Calculated properties

Cu<sub>4</sub>Ge in I4/m, no. 87, interstitial C atom
functional: DFT (r2SCAN)
interstitial carbon binding energy: -2.92 eV
partial atomic volume of a single added C atom: 10.5 Å3
net spin moment change of the simulation cell after inserting one carbon atom: 0.00 μB